Simulation summary

## acetylacetone (enol) adsorbed on α-cristobalite SiO2(101) with 2.4 OSiMe3 and 2.4 OH per nm², coverage 0.61 per nm², reacted: C6H11O2 (with CH3 from the surface, on Si), 1 O-H bond opened and 1 O-H bond formed
ωB97M-V//r2SCAN+rVV10 results
remark: not checked against measurements; one of several forms of this termination; other products may be lower
adsorption energy of the reacted state relative to the gas-phase molecule (negative if exothermic): -1.69 eV

## TiAl (P4/mmm), interstitial S, under 1 bar each of H2S and H2, if no compound forms
PBEsol on rescaled r2SCAN geometries results
remark: not checked against measurements; run without spin, though r2SCAN would give the crystal moments
base-10 logarithm of the solid solubility of sulfur at 100 °C in atoms per matrix atom: -6.6
base-10 logarithm of the solid solubility of sulfur at 400 °C in atoms per matrix atom: -5.1
base-10 logarithm of the solid solubility of sulfur at 800 °C in atoms per matrix atom: -4.3

## monoclinic ZrO2 (P21/c), interstitial N, charge +1, C1 symmetry, local vibrational mode: the only one
PBEsol at r2SCAN's lattice results
remark: its lab check passed, but had no case like this
harmonic wavenumber ν̃: 879 cm^-1

## an adlayer of atomic Si on Ru/Si-terminated CsCl-type RuSi(110), 0.97 nm² cell
RPBE//rev-vdW-DF2 results
remark: not checked against measurements
adsorbate formation energy averaged over the layer, 1.0 nm⁻², with chemical potentials set by SiH4(g) and H2(g): 0.26 eV
adsorbate formation energy averaged over the layer, 10.3 nm⁻², with chemical potentials set by SiH4(g) and H2(g): -0.08 eV
adsorbate formation energy averaged over the layer, 12.3 nm⁻², with chemical potentials set by SiH4(g) and H2(g): -0.08 eV
adsorbate formation energy averaged over the layer, 14.4 nm⁻², with chemical potentials set by SiH4(g) and H2(g): -0.02 eV

## gas-phase reaction Sb(OtBu)3 + H2O → Sb(OH)(OtBu)2 + tBuOH
PBE0-D3(BJ) results
remark: not checked against measurements
enthalpy of reaction at 298 K: 0.6 kJ/mol
entropy of reaction at 298 K and 1 bar: 43 J/(mol K)

## amorphous Si3N4 with 4.3×10¹⁴ cm⁻² NH2 and 4.3×10¹⁴ cm⁻² NH, reaction N-H* + Hf(MeCp)2Me2 → N-Hf(MeCp)2Me* + CH4 (Hf(MeCp)2Me2 = dimethylbis(methylcyclopentadienyl)hafnium) at a full inhibitor layer of acetic acid (bound by AcOH + NH2* → C2H3O2* + NH3; 4.3 per nm²), less one molecule per cell,, A = 1.16 nm², P = 10 Pa
transition-state theory on HSE06-D3(BJ)//r2SCAN+rVV10 results
remark: not checked against measurements; crowded by its periodic images; its edge-sharing tetrahedra may be unusually reactive; one patch of a glass that a learned potential made; the slab has a lower form; with estimated vibrations
base-10 logarithm of the unimolecular rate constant from the adsorbed state in s⁻¹ at 250 °C: -6.2

## Te-doped Si3Ge (P-4m2, 6.25% of Ge sites substituted, 7.5×10²⁰ cm⁻³), ordered alloy supercell, periodic charge-neutral doping, pristine r2SCAN lattice constants
DFT-r2SCAN results
remark: the same calculation in HSE06 missed its lab check
spin-orbit correction to the optical effective mass m*_opt in a rigid-band model of the pristine host at equal electron density: 0.0 %

## diamond cubic Si (Fd-3m), Co on Si's site, charge 0, spin 1/2, about C3v symmetry, nucleus: Si with 4 Si at 2.34 to 2.36 Å, 3.91 Å from the atom with the most spin, mean of 3 alike
DFT-HSE06 results
remark: not fully relaxed; may be spin-contaminated; the isotropic part lacks core polarization
A_iso(²⁹Si): -19.5 MHz
A_dip(²⁹Si) (A∥ = A_iso + 2A_dip): -3.08 MHz

## Be,O-codoped wurtzite Al0.67Sc0.33N with 4.17% of the cation sites occupied by Be and 4.17% of the anion sites by O, zero stress, one Al30Sc16Be2N46O2 special quasirandom structure (SQS)
DFT (LDA) results
remark: the same calculation in r2SCAN+rVV10 missed its lab check
in-plane optical dielectric constant (perpendicular to c): 5.29
electronic dielectric constant along [0001]: 5.59

## vanadium aluminum carbide MAX phase (P6_3/mmc), (10-10)-oriented single crystal, current direction [-12-10], completely diffuse boundary scattering at the surfaces
r2SCAN + a Boltzmann size-effect model results
remark: not checked against measurements; its bulk resistivity comes from a calculation that missed its lab check
resistivity of a 5 nm wide square wire at 295 K: 26.9 μΩ·cm
resistivity of a 10 nm wide square wire at 295 K: 20.4 μΩ·cm
resistivity of a 20 nm wide square wire at 295 K: 17.0 μΩ·cm

## amorphous InGaO_x (In/Ga = 1/5), Ga atom (neighbours O at 1.88, 1.89, 1.97 and 2.02 Å; H at 1.68 Å; nearest metal Ga at 2.96 Å; 1.68 Å from the defect) at an O vacancy holding two H (charge +1; as two H on metals; the missing O was bonded to 1 In and 3 Ga; nearest metals Ga at 2.1 Å, Ga at 2.3 Å, In at 2.3 Å, Ga at 2.9 Å and In at 3.6 Å)
LAK on r2SCAN geometries results
remark: a learned potential made the glass; the structure isn't a minimum in HSE06; this form is never the stable one in HSE06
integrated s spin density within the atom's PAW sphere: 0.001 electrons
on-site p spin magnetisation within the PAW radius: 0.002 electrons
d spin density integrated over the atom's PAW sphere: 0.000 electrons

## RuCl2(CO)2(ads) on O-precovered Ru(0001) with an O areal density of 9.8 × 10^14 cm⁻², supercell area of 1.02 nm²
optB88-vdW//rev-vdW-DF2 results
remark: the same calculation in rev-vdW-DF2 missed its lab check on clean surfaces
E_f [Ru(s)/CH4(g)/H2O(g)/HCl(g)/H2(g) references]: 1.91 eV
E_ads − E_ads(clean surface), positive if weaker: 2.34 eV

## hydroxylated alpha-Al2O3 (0001) surface with 15.3 bridging OH groups per square nanometre, reaction O-AlCl2* + H2O → O-AlCl(OH)* + HCl (co-reactant's ligand exchange; following O-H* + AlCl3 → O-AlCl2* + HCl; the grafted Al is bonded to one O and two OH of the surface), 1.37 nm² supercell
r2SCAN+rVV10 results
length of the newly formed Al-O bond in the product: 1.78 Å

## Cu2O(100) with 5.6 bridging OH per nm² (a model of copper's native oxide), bis(ethylcyclopentadienyl)ruthenium adsorbed on a full inhibitor layer of (dimethylamino)trimethylsilane (bound by SiMe3(NMe2) + H* → SiC3H9* + C2H7N; 2.8 per nm²), less one molecule per cell,, 1.43 nm² cell
r2SCAN+rVV10 results
d(C_ads–H_surf), shortest: 2.25 Å
precursor Ru height relative to the top of the undisturbed layer (highest heavy atom): 1.5 Å
Bader charge of the adsorbate: 0.00 e

## a stack of pseudomorphic Ge on Si0.25Ge0.75(001), interface 2
TASK results
remark: the same calculation in HSE06 missed its lab check
valence band offset (VBM of Ge less that of Si0.25Ge0.75): 0.22 eV

## BaAlGe (P-6m2), r2SCAN structure
DFT-PBEsol results
remark: the lattice has imaginary phonons at 295 K in one or more functionals
ρ₀λ product along a (constant mean free path approximation): 17.0 ×10⁻¹⁶ Ω m²
ρ₀λ product along c (constant mean free path approximation): 37.3 ×10⁻¹⁶ Ω m²
product of bulk resistivity and electron mean free path ρ0λ (constant λ, conductivity averaged over directions): 20.8 ×10⁻¹⁶ Ω m²

## initially bare amorphous InGaZnO4 surface at an adsorbed HF coverage of 7.7 nm⁻², 1.16 nm² supercell
r2SCAN+rVV10 results
remark: a rebuilt layer, which a real surface needn't reach; one patch of a glass that a learned potential made
Q_Bader (mean) of added H bound to 1 O: 0.62 e
d_H-O (avg.), added H bound to 1 O: 0.977 Å

## wurtzite GaN(0001) slab between two RuAl(110) contacts held at equal potential, tFE = 8 cation layers, RuAl (CsCl type) strained to match the FE, single domain, abrupt metal/FE interfaces
LDA on r2SCAN+rVV10 geometries results
remark: the same calculation in HSE06 missed its lab check; the electrode is strained by up to 7.6%; in GaN, electron barriers came out too high and hole barriers too low
electron barrier height for polarization directed away from the interface: 0.70 eV
electron SBH at the interface on the head side of the polarization vector: 1.06 eV
φBp at the interface where P points from the electrode into the film: 1.27 eV
hole injection barrier at the electrode to which the polarization points: 0.91 eV

## anatase titanium dioxide, interstitial Al
DD-RSH-CAM results
remark: a lower state may be missing; this method missed its lab check on levels
luminescence band width at room temperature for capture of a hole by the defect with charge +2: 0.77 eV

## Mo(C6H6)2 adsorbed on the Mo(110) surface
r2SCAN+rVV10//rev-vdW-DF2 results
remark: the same calculation in rev-vdW-DF2 missed its lab check
adsorbate binding energy (negative = attractive): -2.28 eV
formation energy relative to Mo(s), CH4(g) and H2(g): 13.74 eV

## ScAl2 (Fd-3m), Al vacancy
r2SCAN + dilute-defect thermodynamics results
remark: not checked against measurements
effective E_f of the defect in stoichiometric material at low T: 1.60 eV

## gaseous SnH3(SiH3), name: trihydrido(silyl)tin
B2GP-PLYP-D3(BJ)//ωB97X-D3(BJ) results
remark: not checked against measurements
vertical ionization potential: 10.07 eV
IP_ad: 9.04 eV

## reaction Ir(Cp)* → Ir* + (Cp)* on Si-terminated IrSi(011) (axes b < a < c)
harmonic transition-state theory on RPBE//rev-vdW-DF2 results
remark: a much lower path may exist; DFT didn't follow the whole path
log10 of the forward rate coefficient in s⁻¹ at 200 °C: -11.3
log10 of the forward rate coefficient in s⁻¹ at 300 °C: -7.2
log10 of the forward rate coefficient in s⁻¹ at 400 °C: -4.4
log10 of the backward rate constant in site⁻¹ s⁻¹ at 300 °C and unit coverages: 9.1

## gaseous SiH3(iPr)
PBE0-D3(BJ) results
electric dipole moment: 0.90 D
ε_HOMO: -8.12 eV
computed HOMO–LUMO gap: 7.92 eV
E_ZPE: 309.8 kJ/mol
S°_298: 327 J/(mol K)
strongest IR band position (harmonic): 2205 cm^-1